[DFT-HSE06] SnSi3O8 (P3) (remark: doubtful: the cell and its end members may not have kept one structure): excess enthalpy over a mechanical mixture of P6322 SiO2 and P6322 SnO2 = 7.825 meV/atom